First-principles data

Sr$_3$As$_4$ (space group Fdd2), temperature: 300
functional: PET-OMAD, anharmonic (SCPH), on a structure that the potential relaxed and DFT didn't
lowest static frequency in the superlattice at 300 K by SCPH in a learned potential: 34 cm⁻¹
static frequency of the softest mode that doubles the cell at 300 K by SCPH in a learned potential: 34 cm⁻¹
anharmonicity σ, with zero-point motion, at 300 K by SCPH in a learned potential: 0.23
vibrational free energy at 300 K by SCPH in a learned potential: -45.6 meV per atom
temperature from which it is stable by SCPH in a learned potential: 0.0 K
anharmonicity σ, without zero-point motion, at 300 K by SCPH in a learned potential: 0.23

BiSn$_4$PTe$_4$ (space group C2/m), temperature: 300
functional: PET-OMat, anharmonic (SCPH), on a structure that the potential relaxed and DFT didn't
lowest static frequency in the superlattice at 300 K by SCPH in a learned potential: 23 cm⁻¹
static frequency of the softest mode that doubles the cell at 300 K by SCPH in a learned potential: 24 cm⁻¹
static frequency of the lowest optical mode at Γ, if it's polar, at 300 K by SCPH in a learned potential: 32 cm⁻¹
anharmonicity σ, with zero-point motion, at 300 K by SCPH in a learned potential: 0.36
vibrational free energy at 300 K by SCPH in a learned potential: -77.8 meV per atom
temperature from which it is stable by SCPH in a learned potential: 0.0 K

Ag$_2$Mg$_7$Cd$_4$I$_{18}$Br$_6$ (space group P312), temperature: 300
functional: PET-OMAD, anharmonic (SCPH), on a structure that the potential relaxed and DFT didn't
lowest static frequency in the superlattice at 300 K by SCPH in a learned potential: 9 cm⁻¹
static frequency of the softest mode that doubles the cell at 300 K by SCPH in a learned potential: 9 cm⁻¹
static frequency of the lowest optical mode at Γ, if it's polar, at 300 K by SCPH in a learned potential: 15 cm⁻¹
anharmonicity σ, with zero-point motion, at 300 K by SCPH in a learned potential: 0.41
vibrational free energy at 300 K by SCPH in a learned potential: -69.4 meV per atom
anharmonicity σ, without zero-point motion, at 300 K by SCPH in a learned potential: 0.40

MgCdI$_4$ (space group I-4), temperature: 300
functional: PET-OMat, anharmonic (SCPH), on a structure that the potential relaxed and DFT didn't
lowest static frequency in the superlattice at 300 K by SCPH in a learned potential: 12 cm⁻¹
static frequency of the softest mode that doubles the cell at 300 K by SCPH in a learned potential: 14 cm⁻¹
static frequency of the lowest optical mode at Γ, if it's polar, at 300 K by SCPH in a learned potential: 25 cm⁻¹
anharmonicity σ, with zero-point motion, at 300 K by SCPH in a learned potential: 0.35
vibrational free energy at 300 K by SCPH in a learned potential: -88.5 meV per atom
temperature from which it is stable by SCPH in a learned potential: 0.0 K